First-principles data

PET-OMat-S (machine-learned potential) gives Al2 Ni7 Si2 (space group No. 187) a G_VRH of 62.98 GPa, an isotropic Young's modulus in the Voigt–Reuss–Hill (VRH) scheme of 168.3 GPa, an elastic stiffness constant C11 of 286.7 GPa, an elastic stiffness constant C12 of 176.5 GPa, an elastic stiffness constant C13 of 84.13 GPa and an elastic stiffness constant C33 of 286.8 GPa.
PET-OMat-S (machine-learned potential) gives beta-Sn3N4 a bulk modulus K of 110 GPa. Experimentally, Sn3N4 (γ, spinel, Fd-3m) has a bulk modulus of 149 GPa (equation of state).
LDA gives Pb6C5Ge (space group P3m1) (remark: doubtful: this method may have relaxed the cell to another structure than the given one) a volume of 20 A^3/atom.
PET-MAD-S 1.6 (machine-learned potential) gives Al5 Nb1 (space group No. 182) ([0001] axis strained uniaxially by +1.6%) a volume of 16 A^3/atom.
PBEsol gives Hf1 Nb1 O8 Zr2 (space group No. 115) (-1% isotropic strain within the (110) plane) a lattice strain perpendicular to the (110) planes of 0.493 %.
TPSS predicts that Ga1 Hf1 O6 Ta1 (space group No. 102) (at 7.5 GPa) has an average electron effective mass of 0.80 m_e.
PBE predicts that Ga1 La1 O6 Sc2 (space group No. 146) has an enthalpy of formation of -3.0 eV per atom.
LAK gives O5 Ta2 (space group No. 59) (remark: doubtful: it includes the strain energy of another functional's geometry) a ΔE (vs. Pmm2 phase) of -31.94 meV atom⁻¹.
MACE-MPA-0 (machine-learned potential) gives W6AlSiC4 (space group P-6m2) (-1% uniaxial strain along [1-100]) a volume of 12 A^3/atom.
PBE gives ordered PtGe0.125Si0.875 (space group No. 8) a volume of 16 A^3/atom.
r²SCAN gives Ge1 Si5 (space group No. 156) a G_VRH of 67.08 GPa, an isotropic Young's modulus in the Voigt–Reuss–Hill (VRH) scheme of 162.2 GPa, an elastic stiffness constant C11 of 190.3 GPa, an elastic stiffness constant C12 of 49.15 GPa and an elastic stiffness constant C13 of 39.35 GPa.
r²SCAN predicts that Al2 N3 Y1 (space group No. 63) has a volume of 11 A^3/atom.
PBEsol gives Sr2TiGeO6 (space group Fm-3m) a lowest optical phonon frequency at Γ (imaginary shown as negative) of 44.05 1/cm and an average high-frequency dielectric constant of 5.148.
PET-MAD-S 1.6+D3(BJ) (machine-learned potential) gives As1 Br1 Zn2 (space group No. 3) (+0.8% isotropic strain within the (001) plane) an energy relative to the unstrained structure of 0.657 meV atom⁻¹ and an average in-plane normal stress (+ tensile, − compressive) of 0.563 GPa.
PBEsol gives Al1 Co2 Ir1 Ti2 (space group No. 38) (-0.75% isotropic strain within the (100) plane) a lattice parameter a of 3.893 Å, a length of lattice vector b of 3.734 Å, a c-axis length of 10.76 Å, a ρ_calc of 9.190 g/cm³, an average nearest-neighbour interatomic distance of 2.517 Å and a minimum distance from Al to its nearest neighbors of 2.596 Å.
PBE predicts that Al1 N1 (+1.5% biaxial strain parallel to (0001), zero out-of-plane strain) has a static ε_r of 9. Measurements on unstrained Al1 N1 (2H, P63mc) find a static permittivity of 8.5.